Computed values

We ran HSE06 hybrid DFT on Cl on O's site next to F on O's site in monoclinic ZrO2 (P21/c) (charge -1, spin 1/2, on the O site with 3 Zr at a mean 2.09 Å and the O site with 3 Zr at a mean 2.09 Å, about C1 symmetry, nucleus: Zr with 7 O at 2.06 to 2.29 Å, 3.26 Å from the atom with the most spin) (remark: not checked against measurements; this charge is never the stable one) and found that its quadrupolar coupling constant of ⁹¹Zr is -20.8 MHz and its EFG asymmetry parameter η is 0.23.